{"compound": "K2Zn(CN)4", "space_group": "Fd-3m", "method": "HSE06+D3", "bulk modulus K [GPa]": 19}